Computed values

Compound & Symmetry & System & Theory & Result \\
\hline
rhombohedral ordered SnS$_{1.75}$Se$_{0.25}$ & R3m, rhombohedral & - & LDA & lowest optical phonon at the zone centre (negative if imaginary) 52.34 cm⁻¹ \\
hexagonal Ba$_3$BPO$_3$ & P6$_3$/mmc, hexagonal & - & PBEsol & lowest optical phonon at the zone centre (negative if imaginary) 47.15 cm⁻¹; mean electronic relative permittivity 5.261; long-wavelength refractive index (mean over directions) 2.294 \\
cubic Zr$_3$PbO$_4$F$_6$ & Fm$\bar{3}$m, cubic & - & PET-OMAD-S (machine-learned potential) & lowest optical phonon at the zone centre (negative if imaginary) 53.56 cm⁻¹ \\
sinoite (Si$_2$N$_2$O) & - & -3% equibiaxial strain in (010) & PET-OMat-S (machine-learned potential) & lowest optical phonon at the zone centre (negative if imaginary) 176.9 cm⁻¹ \\